Computed values

Compound & Symmetry & Case & Theory & Defect formation energy [eV] \\
\hline
Y$_2$Ni$_4$CuP$_3$ & P$\bar{4}$m2, No. 115 & neutral Y vacancy defect, 40-atom cell, from the pure elements & DFT (PBEsol) & 4.62 \\
Ir$_7$Ga & Fm$\bar{3}$m, No. 225 & neutral Ga vacancy defect, 32-atom cell, Ga-rich & SevenNet-0 (machine-learned potential) & 2.48 \\